Simulation summary

Task: estimate the PBEsol result for Hf$_{2}$GaC (Cmcm, No. 63).
Answer: density of states within about 0.4 eV of the Fermi level 0.317 states/eV per atom